Calculated properties

At the r2SCAN level, Zn3LaN3 (P63/mmc) shows a computed smallest direct gap of 1.08 eV.
According to r2SCAN, Li4AsF (Cmc21) has an average electron effective mass of 0.54 m_0.